Simulation summary

| compound | symmetry | functional | electronic DOS in a window of about ±0.2 eV centered on the Fermi energy [states/eV per atom] |
|---|---|---|---|
| Ru2B3 | P63/mmc, no. 194 | LDA | 0.202 |